| Formula | Space group | System | Functional | Result |
|---|---|---|---|---|
| tetradymite-type Sb₂Te₂Se | R3̄m | (0001) slab, Te-terminated, with Sb beneath | r2SCAN+rVV10 | outer atoms move out from slab middle (Te) -0.01 Å |
| 6H-perovskite Ba₃CoSb₂O₉ | - | (0001) slab, terminated by half a layer of Co, with BaO₃ beneath | r2SCAN+U | outer atoms move out from slab middle (Co) -0.76 Å |
| usovite (Ba₂CaMgAl₂F₁₄) | - | (100) slab, F-terminated, with Ba beneath | r²SCAN | outer atoms move out from slab middle (F) -0.02 Å |
| monoclinic K3 Nd1 O8 V2 | P2₁/m | (001) slab, terminated by O (out of KVO₂), with KVO (out of KVO₂) and 2 O beneath | r²SCAN | outer atoms move out from slab middle (O) -0.23 Å |
| chalcopyrite TlCuS2 | I-42d | (101) surface, ending in half a plane of S over Cu | r²SCAN | outer atoms move out from slab middle (S) -0.03 Å |
| orthorhombic La1 O9 P3 | C222₁ | (010) slab, terminated by 2 O, with 2 P beneath | r²SCAN | outer atoms move out from slab middle (O) 0.03 Å |
| L12 ZrIr3 | Pm-3m | (111) surface, ending in ZrIr3 over ZrIr3 | r²SCAN | outer atoms move out from slab middle (Zr) -0.01 Å; outer atoms move out from slab middle (Ir) -0.09 Å |
| Na2ZnV2O7 | P-421m | (100) surface, ending in NaO over VO | r²SCAN | outer atoms move out from slab middle (O) -0.11 Å; outer atoms move out from slab middle (Na) -0.16 Å |
| Y2Co(SO4)2(TeO3)2 | P-1 | (001) surface, ending in Y over O | r2SCAN+U | outer atoms move out from slab middle (Y) -0.50 Å |
| VAl10 | Fd-3m | (100) surface, ending in half a plane of Al over 2 Al | r²SCAN | outer atoms move out from slab middle (Al) 0.00 Å |
| monoclinic B2 Ca1 O6 Sr2 | C2/m | (201̄) slab, O-terminated, with B beneath | r²SCAN | outer atoms move out from slab middle (O) -0.28 Å |
| Hg4CdTeSe4 | I-4m2 | (1110) surface, ending in Hg4CdTeSe4 over Hg4CdTeSe4 | r2SCAN+rVV10 | outer atoms move out from slab middle (Te) 0.47 Å; outer atoms move out from slab middle (Cd) -0.68 Å |
| tetragonal Ba1 Ge2 Mn2 | I4/mmm | (101) slab, terminated by half a layer of Ba, with Mn beneath | r²SCAN | outer atoms move out from slab middle (Ba) -0.11 Å |
| SrLa2IrO6 | P21/c | (010) surface, ending in O over O and LaO | r²SCAN | outer atoms move out from slab middle (O) -0.46 Å |
| hexagonal Cu1 Gd3 S7 Si1 | P6₃ | (101̄0) slab, S-terminated, with S and Gd beneath | r²SCAN | outer atoms move out from slab middle (S) -0.02 Å |
| Mg3CdO4 | Pmn21 | (010) surface, ending in MgCdO over O | r²SCAN | outer atoms move out from slab middle (Mg) -0.25 Å; outer atoms move out from slab middle (Cd) -0.20 Å; outer atoms move out from slab middle (O) -0.10 Å |